First-principles data

## AlAs8Ga7 (F-43m), Rh_{Al}, ordered alloy
r2SCAN results
remark: this charge state isn't settled
Bader charge of the Rh atom (defect charge 0): -0.12 e
Bader charge of the Rh atom (defect charge -1): -0.14 e

## CaF2 (Fm-3m), Rh_{Ca}
r2SCAN results
Bader charge of the Rh atom (defect charge -3): -0.53 e
Bader charge of the Rh atom (defect charge -5): -1.70 e